Simulation summary

Ag6MgO4 [P63mc] was studied in DFT (PBE), where its heat of formation equals -0.34 eV atom⁻¹.

Within DFT (PBEsol), antifluorite Mg2Ge [Fm-3m] is found to have a cell length a of 6.368 Å, a calculated density of 3.118 g/cc and a mean nearest-neighbor separation of 2.757 Å. Experiment gives Mg2Ge (Fm-3m) a = 6.364 Å (CaF2 type, powder X-ray diffraction) and a density of 3.09 g/cm³ (cubic).

Within r2SCAN meta-GGA, tetragonal Hf<sub>2</sub>GeSiO<sub>8</sub> [I-4m2] (remark: doubtful: it includes the strain energy of another functional's geometry) is found to have a heat of formation of -3.19 eV atom⁻¹.

Within DFT (PBEsol), a 2D sheet of BiSbSeTe<sub>2</sub> (+4% in-plane biaxial strain) (remark: doubtful) is found to have a CBM depth below vacuum of 5.07 eV.